Q: What does PBEsol give for Ti₄CoNi₃ (P-1, No. 2) (ordered, space group P-1, 50% unlike pairs)?
A: The incompressibility is 162 GPa.

Task: estimate the SevenNet-0 (machine-learned potential) result for MgIn₂Se₂Te₂ (C2, No. 5).
Answer: incompressibility 23 GPa

Q: What does r2SCAN give for A15 Nb3Pt (Pm-3n)?
A: The incompressibility is 217 GPa.

Q: What does r2SCAN give for Hf₂Co₂Pt (P4/mbm, No. 127)?
A: The incompressibility is 176 GPa.

Task: estimate the r2SCAN result for CaCdAs (C2/m).
Answer: incompressibility 49 GPa

Q: What does PBEsol give for LiBaSrO₆At (F-43m, No. 216)?
A: The incompressibility is 85 GPa.

Task: estimate the MACE-MPA-0 (machine-learned potential) result for Zr₅O₈ (R-3m, No. 166) (remark: doubtful: it relaxed to a cell whose proportions differ from the given one's by over 8%).
Answer: incompressibility 115 GPa

Q: What does r2SCAN give for NbCo₆Al₅ (Cmmm, No. 65) (remark: doubtful)?
A: The incompressibility is 187 GPa.